When a fluorine–vacancy defect pair (F_i–V_Ga) in hexagonal GaN (total magnetic moment 2 μB for q = 0 and 1 μB for q = -1) is calculated with HISS + one-dimensional multiphonon theory with HSE06 coupling (remark: the same atoms are lower as another defect; the spin is unsure; from an extrapolated curve; other routes probably dominate; such values missed their lab check badly, and real capture can be far faster), the hole capture cross section by direct multiphonon emission at 300 K for the defect in charge state -1 is 4.6e-20 cm².